First-principles data

Compound; System; Functional; Remark; Thermochemical reaction threshold ΔE(0 K) [eV]
gas-phase EI fragmentation pathway PBr₂ + e⁻ → PBr + Br⁺ + 2e⁻; -; B2GP-PLYP-D3(BJ)//ωB97X-D3(BJ); not checked against measurements; 14.30
gas-phase electron–WCl₃Br collision process yielding the WCl₂Br⁺ fragment ion, a neutral Cl atom and 2 free electrons; -; CCSD(T)//ωB97X-D3(BJ); "not checked against measurements; a ground state's spin is unsure"; 11.91
gas-phase dissociative ionization e⁻ + Ru(dmbd)(CO) → Ru(CO)⁺ + dmbd + 2 e⁻; dmbd: 2,3-dimethylbutadiene; ωB97M-V//ωB97X-D3(BJ); "not checked against measurements; far from the other functionals"; 9.92
gas-phase ion-pair formation e⁻ + HNsBu2 → CH3CH2CH(CH3)NHC(CH3)CH2CH3⁺ + H⁻ + e⁻; parent molecule: di-sec-butylamine; B2GP-PLYP-D3(BJ)//ωB97X-D3(BJ); not checked against measurements; 7.81